DFT results

Formula	Case	Theory	Remark	Average ΔE of reaction per molecule [eV]	re-adsorption reaction energy of the least strongly bound molecule [eV]
clean (111) surface of copper	full inhibitor layer of CF3COOH (bound by CF3COOH → C2O2F3* + ½ H2), 1.48 nm² supercell, coverage of 6.1 molecules/nm²	optB88-vdW//r²SCAN+rVV10	r2SCAN+rVV10 missed its lab check on layers' densities and losses	-0.83	-0.85
bare W(110)	full inhibitor layer of hexafluoroacetylacetone (enol) (bound by Hhfac → C5HO2F6* + ½ H2), 1.48 nm² cell, 2.0 molecules per nm²	rev-vdW-DF2//r²SCAN+rVV10	r2SCAN+rVV10 missed its lab check on layers' densities and losses	-3.72	-3.68
amorphous Al2O3 surface with an OH density of 7.2 nm⁻²	full inhibitor layer of methoxytrimethylsilane (bound by SiMe3(OMe) + H* → SiC3H9* + CH4O), 1.11 nm² supercell, coverage of 2.7 molecules/nm²	ωB97M-V//r²SCAN+rVV10	r2SCAN+rVV10 missed its lab check on layers' densities and losses; one patch of a glass that a learned potential made; sensitive to the site; the slab has a lower form; this layer may not form	-0.56	-0.59
amorphous HfO2 surface with an OH density of 6.7 nm⁻²	full inhibitor layer of pinacolborane (bound by HBpin + H* → BC6H12O2* + H2), 1.19 nm² supercell, coverage of 3.3 molecules/nm²	HSE06-D3(BJ)//r²SCAN+rVV10	r2SCAN+rVV10 missed its lab check on layers' densities and losses; one patch of a glass that a learned potential made; sensitive to the site; the full layer is bonded otherwise than a lone molecule	-1.50	-1.00
amorphous SiO2 surface with an OH density of 4.1 nm⁻²	full inhibitor layer of benzaldehyde (bound by benzaldehyde + H* → C7H7O*), 1.45 nm² supercell, coverage of 3.4 molecules/nm²	ωB97M-V//r²SCAN+rVV10	r2SCAN+rVV10 missed its lab check on layers' densities and losses; one patch of a glass that a learned potential made; the slab has a lower form; this layer may not form	-0.72	-0.64
clean (110) surface of molybdenum	full inhibitor layer of hexafluoroacetylacetone (enol) (bound by Hhfac → C5HO2F6* + ½ H2), 1.54 nm² supercell, coverage of 2.6 molecules/nm²	rev-vdW-DF2//r²SCAN+rVV10	r2SCAN+rVV10 missed its lab check on layers' densities and losses	-3.34	-2.43
amorphous TiO2 with 4.1 OH per nm²	full inhibitor layer of 3-hexyne (bound by hexyne + H* → C6H11*), 1.46 nm² cell, 2.7 molecules per nm²	HSE06-D3(BJ)//r²SCAN+rVV10	r2SCAN+rVV10 missed its lab check on layers' densities and losses; one patch of a glass that a learned potential made; sensitive to the site	-1.84	-1.58
bare Ru(0001)	full inhibitor layer of 1,3-diisopropylimidazol-2-ylidene (bound by IiPr → C9H15N2* + ½ H2), 1.57 nm² cell, 1.9 molecules per nm²	optB88-vdW//r²SCAN+rVV10	r2SCAN+rVV10 missed its lab check on layers' densities and losses	-1.79	-1.10